1. CdHg$_3$Se$_5$Zn (Imm2), at 2 GPa: PET-OMAD-S (machine-learned potential) (remark: without LO-TO splitting) highest Γ-point phonon frequency 212 1/cm